Computed values

r2SCAN+rVV10 gives AlSb2S4Br [C2/m] a formation enthalpy of -0.7 eV/atom.
r2SCAN gives LaRuSn2 [Cmcm] a formation enthalpy of -0.6 eV/atom.
r2SCAN+rVV10 predicts that S [P3221] has a formation enthalpy of 0.0 eV/atom. In the lab, S (monoclinic, P21/c) shows a formation enthalpy of 0.3 kJ/mol (298 K, calorimetry).
r2SCAN gives Ti4Cd3 [I4/mmm] a formation enthalpy of -0.1 eV/atom.
r2SCAN predicts that Sr2YOsO6 [P4/mnc] has a formation enthalpy of -2.7 eV/atom.
PBEsol predicts that Nb4CrSi3 [I4/mcm] has a formation enthalpy of -0.7 eV/atom.
r2SCAN predicts that Mg3ZrCu8 [P3m1] has a formation enthalpy of -0.1 eV/atom.
r2SCAN gives LiLa2SbO6 [P2_1/c] a formation enthalpy of -2.9 eV/atom.
rev-vdW-DF2 predicts that AlGeSe [R-3m] has a formation enthalpy of -0.5 eV/atom.
HSE06 gives CdZnSi2P4 [I-4] a formation enthalpy of -0.3 eV/atom.
r2SCAN+U+rVV10 gives Mn2ZrF8·6H2O [C2/c] a formation enthalpy of -2.0 eV/atom.
r2SCAN gives lithium hexafluorostannate (Li2SnF6) [P-31m] a formation enthalpy of -3.0 eV/atom.
r2SCAN+rVV10 gives CuGeAsTe [Pmn2_1] a formation enthalpy of -0.1 eV/atom.
r2SCAN gives SrAl2Sb2O7 [R-3] a formation enthalpy of -2.5 eV/atom.
r2SCAN+rVV10 predicts that CuScSe2 [Pnma] has a formation enthalpy of -1.3 eV/atom.